A (11-20) thin film of molybdenum hemicarbide (approximately 10 Å thick) was studied in r²SCAN, where its electron work function equals 4.02 eV.
Within r²SCAN+SOC, a (0001)-oriented Rh3Pt surface (#194) (4.4 Å slab) (remark: doubtful) is found to have an average DOS within approximately ±0.2 eV of the Fermi level of 1.531 states/eV per atom.
a (10-10)-oriented Mg2RhSi surface (#194) (3.6 Å slab) was studied in HSE06 (remark: doubtful: it includes the strain energy of another functional's geometry), where its γ_surf equals 1.44 J/m2.
Neutral antisite W on the Au sublattice (W(Au)) in WPt6Au (#123) (32-site supercell) was studied in r²SCAN, where its average DOS within approximately ±0.4 eV of the Fermi level equals 0.668 states/eV per atom.
a (010)-oriented Ca2Mn2P2N surface (#12) (5.5 Å slab) was studied in PBEsol, where its mean NN distance equals 2.080 angstrom, its separation of the film's two opposite outermost atomic planes equals 3.773 angstrom and its shortest interatomic distance d_min equals 1.716 angstrom.
Within r²SCAN, Ti3ZnAl2 (P4/mmm) is found to have a cell length a of 2.797 angstrom, a c lattice constant of 12.08 angstrom, a theoretical density of 4.621 g/cm³, a mean NN distance of 2.791 angstrom and a shortest interatomic distance d_min of 2.785 angstrom.
Within SevenNet-l3i5 (machine-learned potential), Ta3V3SiGe2 (#189) is found to have a Debye temperature from elastic wave velocities of 320.3 K.
Within r²SCAN, CaNi2P4 (#70) is found to have an average DOS within approximately ±0.4 eV of the Fermi level of 0.371 states/eV per atom.
Within HSE06+D3(BJ), Ge substituting for Sb in Bi3SbS2Te4 (Pm) (1 in 4) is found to have a calculated largest eigenvalue gap in the neighborhood of the Fermi level of 0.646 eV and a calculated highest occupied to lowest unoccupied eigenvalue gap of 0.000 eV.
a (001)-oriented TiTaB3 surface (#63) (7.7 Å slab) was studied in HSE06 (remark: doubtful: it includes the strain energy of another functional's geometry), where its γ_surf equals 4.03 J/m2.
Within r²SCAN, Pb incorporated on the Sn sublattice (Pb(Sn)) (3-fold site) in tritin tetraoxide (#14) (1 of 12 replaced) (remark: doubtful: it includes the strain energy of another functional's geometry) is found to have a substitution energy of 0.25 eV.
Within r²SCAN+rVV10, the (100) surface of SrPdAl3 (I4mm) (8.7 Å film) is found to have an electron work function of 3.82 eV.
Nb2Co7 (C2/m) was studied in r²SCAN (remark: doubtful), where its net magnetization equals 1.09 μB per atom.
Within SG4, TlCdBr3 (#62) is found to have a calculated band-gap energy of 2.82 eV.
Within r²SCAN, Zn incorporated on the Al sublattice (Zn(Al)) in MoRu3Al2 (#123) (1 of 8 replaced) is found to have a cell length a of 3.008 angstrom, a c lattice constant of 9.132 angstrom, a mean distance between the dopant and its 14 nearest neighbours of 2.780 angstrom and a relative variation of the volume per atom of 0.160 %.
Within PET-OMat-S (machine-learned potential), the (100) surface of Ag2ZnIn (I4/mmm) (6.2 Å film) is found to have a γ_surf of 0.65 J/m2.